DFT results

Within PET-OMat-S (machine-learned potential), ThFe2H2 [#191] is found to have a modulus of rigidity (Hill average) of 54.16 GPa, an E_VRH of 139.5 GPa, an elastic stiffness coefficient c11 of 169.3 GPa, an elastic stiffness coefficient c12 of 80.59 GPa, an elastic stiffness coefficient c13 of 68.74 GPa and an elastic stiffness coefficient c33 of 212.7 GPa.